[DFT (r2SCAN)] MgZnO2 (No. 156), (11-20)-oriented surface, 9.8-Å-thick slab: electron affinity = 3.2 eV
[r²SCAN+rVV10] PtS2 (P-3m1), sheet, 1 layer: electron affinity = 4.6 eV
[HSE06@PBE] BN, isolated sheet: electron affinity = 1.0 eV
[DFT (r2SCAN)] PbSn4Se5 (No. 139), (110)-oriented surface, 9.0-Å-thick slab: electron affinity = 3.7 eV
[HSE06@PBE] MgCdZnO3 (No. 44), (100)-oriented surface, 10.0-Å-thick slab: electron affinity = 4.4 eV
[DFT (PBEsol)] Ga3PAs2 (No. 119), (100)-oriented surface, 4.0-Å-thick slab: electron affinity = 3.8 eV
[HSE06@PBE] CdZnCl4 (C2/m), sheet, 1 layer: electron affinity = 3.3 eV
[PBE+D3] Na3As-type Na3Sb, (0001)-oriented surface, 19.1-Å-thick slab: electron affinity = 1.7 eV [experiment: Na3Sb (hexagonal, P63/mmc): electron affinity 2.5 eV (n-type photocathode)]
[DFT (PBEsol)] SiGe5 (No. 119), (100)-oriented surface, slab thickness 4.0 Å, H-passivated: electron affinity = 3.0 eV
[DFT (r2SCAN)] CdHgSe2 (No. 156), (11-20)-oriented surface, 6.6-Å-thick slab: electron affinity = 4.3 eV
[DFT (PBEsol)] BeO (P42/mnm), (001) surface, 12.1 Å film: electron affinity = 1.5 eV [experiment: BeO (P63mc): electron affinity 1.5 eV]
[DFT (r2SCAN)] In4GaAs2Sb3 (No. 160), (11-20)-oriented surface, 4.4-Å-thick slab: electron affinity = 3.7 eV
[DFT (PBEsol)] WTe2, isolated sheet, biaxial strain ε∥ = +2%: electron affinity = 3.9 eV
[DFT (r2SCAN)] CdHfO3 (No. 161), (11-20)-oriented surface, 11.0-Å-thick slab: electron affinity = 3.8 eV
[DFT (PBEsol)] rock-salt AgCl, (001)-oriented surface, 16.3-Å-thick slab: electron affinity = 4.5 eV [experiment: AgCl (Fm-3m): electron affinity 3 eV]
[PBE+D3(BJ)] ZnSiCS (R3m), (11-20) surface, 6.6 Å film: electron affinity = 3.8 eV
[DFT (LDA)] PbZnSe2 (No. 160), isolated sheet, number of layers: 1: electron affinity = 4.8 eV
[DFT (PBEsol)] InGaN2, film, in (11-20) orientation,, roughly 8 angstroms thick, using the ordered phase's crystallographic axes: electron affinity = 4.4 eV
[HSE06@PBE] MgZnTe2 (No. 156), (11-20)-oriented surface, 6.6-Å-thick slab: electron affinity = 3.1 eV
[DFT (PBEsol)] Sr4CuCoN4 (No. 12), (100)-oriented surface, 18.6-Å-thick slab: electron affinity = 1.9 eV
[DFT (LDA)] Zn5S4Se (No. 44), (100)-oriented surface, 3.8-Å-thick slab: electron affinity = 3.3 eV
[DFT (PBEsol)] BiSbTe3, isolated sheet: electron affinity = 4.4 eV
[DFT (PBEsol)] Pb6SSe2Te3 (No. 12), (010)-oriented surface, 19.9-Å-thick slab: electron affinity = 4.3 eV
[DFT (r2SCAN)] SnSiGe2 (No. 31), (100)-oriented surface, slab thickness 10.3 Å, H-passivated: electron affinity = 3.4 eV